Computed values

monoclinic Lu1 S4 Te2 Y3 [C2, #5] by DFT-PBEsol (remark: doubtful: it relaxed to a cell whose proportions differ from the given one's by over 8%) => G_VRH 24.31 GPa, Young's modulus (Voigt–Reuss–Hill average) 62.70 GPa, highest Γ-point phonon frequency of the simulation cell 321.1 cm-1, mixing energy relative to Lu₂S₂Te and Y₂S₂Te in the Immm structure 1.064 meV atom⁻¹, Poisson's ratio (Hill) 0.290, v_L (polycrystal) 4.144 km/s
monoclinic Al2 As2 Ga4 N1 P3 [Pm, #6] by PET-MAD-S 1.6 (machine-learned potential) => G_VRH 47.11 GPa, Young's modulus (Voigt–Reuss–Hill average) 118.8 GPa, highest Γ-point phonon frequency of the simulation cell 639.4 cm-1, mixing energy relative to Ga₆NP₃As₂ and Al₆NP₃As₂ in the Pm structure 0.927 meV atom⁻¹, Poisson's ratio (Hill) 0.261, empirical Vickers hardness estimate 7.114 GPa
orthorhombic Pb1 S1 Se2 Sn2 [Fmmm, #69] by DFT-PBEsol => G_VRH 30.91 GPa, Young's modulus (Voigt–Reuss–Hill average) 78.37 GPa, Poisson's ratio (Hill) 0.268, v_L (polycrystal) 3.809 km/s, transverse elastic wave velocity in the polycrystal 2.146 km/s, θ_D^el 239.4 K
orthorhombic Co3 Fe1 Ni12 [Amm2, #38] by EAM (force field) => G_VRH 77.82 GPa, Young's modulus (Voigt–Reuss–Hill average) 203.4 GPa, highest Γ-point phonon frequency of the simulation cell 318.7 cm-1, mixing energy relative to CoNi₃ and FeNi₃ in the I4/mmm structure -1.746 meV atom⁻¹, Poisson's ratio (Hill) 0.307, v_L (polycrystal) 5.618 km/s